GGA-PBEsol run on PdRuF6 [R-3], -0.5% biaxial strain in the (0001) plane (remark: doubtful: a reported test of magnetic order or of stability may not show what is said of it) finished: maximum local spin moment = 1.043 μB
GGA-PBEsol run on orthorhombic CoSi [Pnma] finished: atomic volume = 11.3 A^3/atom
HSE06 hybrid DFT run on monoclinic La5ScO9 [Cm] finished: atomic volume = 15.9 A^3/atom
r2SCAN+D3(BJ) run on In5P2As3 [Imm2] (remark: doubtful: it includes the strain energy of another functional's geometry) finished: E_form = -0.36 eV atom⁻¹